r2SCAN run on Li3CaMgPN4(110) [No. 11] finished: surface energy = 1.01 J/m²
r2SCAN+rVV10 run on LiGe10MoTe8Se4 [P3m1], (10-11) surface (remark: perhaps lowered by a distortion) finished: surface energy = 0.44 J/m²